[ωB97M-V//ωB97X-D3(BJ)] gas-phase ion-pair formation e⁻ + GaMe(OMe) → GaMe⁺ + OCH3⁻ + e⁻ (remark: not checked against measurements): thermochemical threshold at 0 K = 8.55 eV
[PBE0-D3(BJ)//ωB97X-D3(BJ)] Sn(NH₂)₂ + H⁺ + 2e⁻ channel in the electron ionization of gas-phase SnH(NH₂)₂ (remark: not checked against measurements): thermochemical threshold at 0 K = 14.71 eV
[ωB97M-V//ωB97X-D3(BJ)] COF₂ + F⁺ + 2e⁻ channel in the electron ionization of gas-phase CF₃O, parent molecule: trifluoromethoxy radical (remark: not checked against measurements): thermochemical threshold at 0 K = 18.51 eV
[ωB97M-V//ωB97X-D3(BJ)] gas-phase dissociative ionization e⁻ + Mg(vinyl)2 → Mg(vinyl)⁺ + C2H3 + 2 e⁻ (remark: not checked against measurements): thermochemical threshold at 0 K = 9.76 eV
[B2GP-PLYP-D3(BJ)//ωB97X-D3(BJ)] gas-phase dissociative electron attachment e⁻ + CuCp(NH3) → Cu(NH3) + Cp⁻ (remark: not checked against measurements): thermochemical threshold at 0 K = 1.52 eV
[B2GP-PLYP-D3(BJ)//ωB97X-D3(BJ)] gas-phase EI fragmentation GeF₂Cl₂ + e⁻ → [GeFCl₂]⁺ + F + 2e⁻ (remark: not checked against measurements): thermochemical threshold at 0 K = 14.02 eV
[B2GP-PLYP-D3(BJ)//ωB97X-D3(BJ)] gas-phase ion-pair formation e⁻ + Cu(NMe2) → Cu⁺ + NMe2⁻ + e⁻ (remark: not checked against measurements): thermochemical threshold at 0 K = 9.29 eV
[CCSD(T)//ωB97X-D3(BJ)] GeBr₂ + O⁺ + 2e⁻ channel in the electron ionization of gas-phase GeOBr₂ (remark: not checked against measurements): thermochemical threshold at 0 K = 17.02 eV
[PBE0-D3(BJ)//ωB97X-D3(BJ)] reaction Zn(SH)(g) + e⁻ → Zn⁺(g) + SH⁻(g) + e⁻ (remark: not checked against measurements): thermochemical threshold at 0 K = 8.43 eV
[r2SCAN-D4//ωB97X-D3(BJ)] polar dissociation of an isolated MoCl₅(OH) molecule to MoCl₅⁺ and OH⁻ by electron impact (remark: not checked against measurements): thermochemical threshold at 0 K = 9.49 eV
[PBE0-D3(BJ)//ωB97X-D3(BJ)] the gas-phase dissociative ionization e⁻ + Si(tBu)Cl2 → Si(tBu)Cl⁺ + Cl + 2 e⁻ (remark: not checked against measurements): thermochemical threshold at 0 K = 11.42 eV
[ωB97M-V//ωB97X-D3(BJ)] gas-phase EI fragmentation CClBrI₂ + e⁻ → [CBrI₂]⁺ + Cl + 2e⁻: thermochemical threshold at 0 K = 10.48 eV
[ωB97M-V//ωB97X-D3(BJ)] gas-phase negative ion formation via e⁻ + RuCl₂(OH) → RuCl(OH) + Cl⁻ (remark: not checked against measurements; a ground state's spin is unsure): thermochemical threshold at 0 K = -1.00 eV
[ωB97M-V//ωB97X-D3(BJ)] gas-phase dissociative electron attachment e⁻ + Ru(CO)3(NCMe) → Ru(CO)3⁻ + MeCN, NCMe: acetonitrile (remark: not checked against measurements): thermochemical threshold at 0 K = -0.24 eV
[ωB97M-V//ωB97X-D3(BJ)] polar dissociation of an isolated AlCl(OH)₂ molecule to AlCl(OH)⁺ and OH⁻ by electron impact (remark: not checked against measurements): thermochemical threshold at 0 K = 11.25 eV
[PBE0-D3(BJ)//ωB97X-D3(BJ)] gas-phase dissociative electron attachment e⁻ + MoO2(OMe)2 → MoO2(OMe) + OCH3⁻ (remark: not checked against measurements): thermochemical threshold at 0 K = 2.64 eV
[B2GP-PLYP-D3(BJ)//ωB97X-D3(BJ)] the gas-phase dissociative ionization e⁻ + CFClBr → CClBr + F⁺ + 2 e⁻ (remark: not checked against measurements): thermochemical threshold at 0 K = 21.58 eV
[ωB97M-V//ωB97X-D3(BJ)] gas-phase dissociative electron attachment e⁻ + AlMe2(OEt) → AlMe2⁻ + OEt (remark: not checked against measurements; a structure keeps a stray imaginary mode): thermochemical threshold at 0 K = 4.09 eV
[B2GP-PLYP-D3(BJ)//ωB97X-D3(BJ)] gas-phase dissociative ionization e⁻ + NMe2Pr → CH2NMe2⁺ + C2H5 + 2 e⁻, parent molecule: N,N-dimethylpropylamine (remark: this method's mean absolute error is over its lab check's limit): thermochemical threshold at 0 K = 8.72 eV
[ωB97M-V//ωB97X-D3(BJ)] gas-phase dissociative electron attachment e⁻ + Fe(C2Me2)(CO)3 → Fe(C2Me2)(CO)2⁻ + CO, C2Me2: 2-butyne (remark: not checked against measurements; the double hybrid and the other functionals disagree; spin-contaminated): thermochemical threshold at 0 K = -0.24 eV
[CCSD(T)//ωB97X-D3(BJ)] gas-phase dissociative attachment (e + HNiPr₂ → CH₃ + CH₃CHNHCH(CH₃)₂⁻), parent molecule: diisopropylamine (remark: not checked against measurements): thermochemical threshold at 0 K = 3.76 eV
[r2SCAN-D4//ωB97X-D3(BJ)] the gas-phase dissociative electron attachment e⁻ + HfCpH2 → HfH2⁻ + Cp (remark: not checked against measurements): thermochemical threshold at 0 K = 4.09 eV
[PBE0-D3(BJ)//ωB97X-D3(BJ)] the gas-phase dissociative ionization e⁻ + FeF2(CO)4 → FeF(CO)4 + F⁺ + 2 e⁻ (remark: not checked against measurements; the double hybrid and the other functionals disagree; a ground state's spin is unsure): thermochemical threshold at 0 K = 20.52 eV
[CCSD(T)//ωB97X-D3(BJ)] electron-induced heterolytic cleavage of an isolated Si₂H₆ molecule into SiH₃⁺ and SiH₃⁻ ions (remark: not checked against measurements): thermochemical threshold at 0 K = 9.95 eV